Q: What does r²SCAN+rVV10 give for the reaction Ru(PhEt)(Et-chd·H)* + H2 → RuH(PhEt)(Et-chd·H)* + H* (with that H on an atom that held the fragment) on methylated amorphous SiO2 (a model of SiOCH), with 2.8 Si-CH3 and 1.4 OH per nm², carrying the product of O-H* + Ru(PhEt)(Et-chd) → O-Ru(PhEt)(Et-chd·H)* (cell footprint 1.45 nm²) (remark: a product has no bond to the surface, and might desorb; one patch of a glass that a learned potential made; other bonds change too; the slab may have a lower form)?
A: The length of the new H-O bond in the product is 0.98 Å and the length of the new Ru-H bond in the product is 1.59 Å.

Task: estimate the r²SCAN result for Fe on Al's site at the antiphase boundary on (110) in NiAl (space group Pm-3m) (with a shift of 1/2[1-11], after sliding sideways from the ideal structure) (remark: not checked against measurements).
Answer: segregation energy (on the site nearest the fault plane, negative if bound) -0.111 eV

Task: estimate the LDA on r²SCAN+rVV10 geometries result for a freestanding TiO2 thin film with (001) surfaces and 5 cation layers derived from the orthorhombic α-PbO2-type structure (Pbcn) (indexing cell: 4.5 × 5.5 × 4.9 Å, adsorbates: none) (remark: not checked against measurements; these methods wrongly put other TiO2 phases below rutile).
Answer: energy relative to the bulk rutile (P42/mnm) phase 429.9 meV per cation and energy of the crystal that it was cut from relative to the bulk rutile (P42/mnm) phase -28.2 meV per cation

Q: What does ωB97M-V//ωB97X-D3(BJ) give for the gas-phase dissociation SnCl2(OMe2)⁺ → SnCl2⁺ + Me2O (remark: not checked against measurements)?
A: The dissociation energy at 0 K is 1.97 eV.

Task: estimate the B2GP-PLYP-D3(BJ)//ωB97X-D3(BJ) result for the gas-phase dissociative ionization e⁻ + GeCl3(OtBu) → GeCl3⁺ + OtBu + 2 e⁻ (remark: not checked against measurements).
Answer: thermochemical threshold energy at 0 K 12.28 eV

Task: estimate the r²SCAN+rVV10 result for the reaction C(CH3)3* → H* + CH2C(CH3)2(g) (β-hydride elimination; the group's β H atom goes to the Ge atom that bore the alkyl) at the two atoms of one dimer (Ge-C(CH3)3 and Ge-H) on germanium monolayer on silicon (001)-(2×1), hydrogen-passivated away from the reaction site (cell cross-section 2.36 nm² parallel to the surface).
Answer: length of the new H-Ge bond in the product 1.54 Å

Task: estimate the r²SCAN-D4/SMD//B3LYP-D4 result for the aqueous cleavage of the Si-N bond of Si(OPO(OH)2)(OH)2-NHSiH3 (a cluster model of nitride in phosphoric acid) by HF with H3O⁺ (associative route in 1 M pre-associated etchant with 3 extra explicit solvent waters) (remark: this method missed its lab check; the change with temperature is unreliable; ωB97M-V's Si-N barriers are far below those from measured etch rates).
Answer: log10 of the Eyring rate per bond in s⁻¹ (80 °C, 1 mol/L of preassociated etchant) 10.7

Task: estimate the RPBE//rev-vdW-DF2 result for an overlayer of CHC on Al-terminated Al3Ta(110) (1.4 nm² of surface per periodic cell) (remark: not checked against measurements).
Answer: mean formation energy per adsorbate (0.7 per nm², against CH4(g) and H2(g)) 3.83 eV